[DFT-PBEsol] PtIrNi [P3m1, trigonal]: mean atomic volume = 13.4 Å^3/atom
[CAM-B3LYP] KBaBi [F-43m, cubic]: mean atomic volume = 49.1 Å^3/atom
[hybrid DFT (HSE06)] Mn4C2PSe [P-6m2] (remark: doubtful): mean atomic volume = 13.5 Å^3/atom
[PET-OMat-S (machine-learned potential)] Mg2NbN3 [Cmce]: mean atomic volume = 13.0 Å^3/atom
[DFT (r2SCAN)] La2NiGaO6 [C2/m, monoclinic], (110)-layered antiferromagnetic order: mean atomic volume = 11.6 Å^3/atom
[r2SCAN+D3(BJ)] Hf2ZrNbS8 [P3m1, trigonal], under 2 GPa: mean atomic volume = 20.6 Å^3/atom
[DFT-PBEsol] PdPtLiZn [I4/mmm, tetragonal]: mean atomic volume = 13.1 Å^3/atom
[DFT (r2SCAN)] Zr10Cu4InGa [Cmmm], at 10 GPa: mean atomic volume = 17.8 Å^3/atom
[DFT (r2SCAN)] AgBiS [P1, triclinic], under 8 GPa: mean atomic volume = 21.0 Å^3/atom
[DFT (r2SCAN)] Cd6TeS5 [P31m]: mean atomic volume = 26.9 Å^3/atom
[DFT-PBEsol] MnRh2S4 [Fd-3m, cubic]: mean atomic volume = 16.9 Å^3/atom
[DFT (r2SCAN)] Ca3MgGe6 [Pm, monoclinic]: mean atomic volume = 26.5 Å^3/atom